Simulation summary

At the PBE+D3 level, ordered In0.5AlGa0.5O3 in R3, No. 146 (remark: doubtful: it includes the strain energy of another functional's geometry) shows an energy of mixing ΔE_mix (reference states: InAl3O6 and InGa3O6, both in space group R3) of 14.22 meV per atom.